First-principles data

Crystal; Symmetry; Functional; Result
Zn2HgSe2Te; P3m1, trigonal; MACE-MPA-0 (machine-learned potential); "Voigt–Reuss–Hill shear modulus 17.95 GPa; Hill-averaged Young's modulus 47.58 GPa; elastic stiffness coefficient c11 73.06 GPa; elastic stiffness coefficient c12 32.14 GPa; elastic stiffness coefficient c13 28.33 GPa; elastic stiffness coefficient c33 85.08 GPa"
Sc2LaNO2; P-3m1, trigonal; SevenNet-l3i5 (machine-learned potential); "Voigt–Reuss–Hill shear modulus 72.68 GPa; Hill-averaged Young's modulus 187.2 GPa; elastic stiffness coefficient c11 263.7 GPa; elastic stiffness coefficient c12 105.4 GPa; elastic stiffness coefficient c13 102.6 GPa; elastic stiffness coefficient c33 192.0 GPa"
GaIn2Hg3Te3I3; P31m, trigonal; MACE-MPA-0+D3(BJ) (machine-learned potential); "Voigt–Reuss–Hill shear modulus 10.47 GPa; Hill-averaged Young's modulus 26.80 GPa; frequency of the highest optical mode at Γ in the computed cell 226.4 cm^-1; ΔH_mix relative to HgGaTeI (P3m1) and HgInTeI (P3m1) -0.285 meV atom⁻¹; polycrystalline Poisson's ratio ν (Hill average) 0.280"
Zr3Sb4; I4/mmm, tetragonal; PET-MAD-S 1.6 (machine-learned potential); "Voigt–Reuss–Hill shear modulus 43.82 GPa; Hill-averaged Young's modulus 107.6 GPa; elastic stiffness coefficient c11 111.0 GPa; elastic stiffness coefficient c12 75.75 GPa; elastic stiffness coefficient c13 33.15 GPa; elastic stiffness coefficient c33 99.37 GPa"